Calculated properties

PET-OMat-S (machine-learned potential) predicts that intermetallic MoNiGa [Imma] (remark: without LO-TO splitting) has an ω_max(Γ) of 400 cm-1.